Calculated properties

Au2MoZr3 [P4/mmm] by GGA-PBEsol => ρλ perpendicular to the c-axis 10.11 10⁻¹⁶ Ω m², ρλ along the c-axis 14.46 10⁻¹⁶ Ω m², Hill-averaged Poisson ratio 0.382, vL (polycrystal) 4.266 km/s, transverse sound velocity vt of the polycrystalline aggregate 1.862 km/s, θD from elastic constants 234.9 K
hcp scandium by GGA-PBEsol => electron-phonon resistivity at 300 K 40.1 uOhm cm [measured: resistivity 61 μΩ cm (hexagonal close packed, 293 K)]
Ga6NP4As [R3] by WC (remark: doubtful: it includes the strain energy of another functional's geometry) => heat of formation -0.31 eV/atom
AgCd2InSe2S2 [Fmm2] by PET-OMat-S+D3(BJ) (machine-learned potential) => atomic volume 26.4 Å^3/atom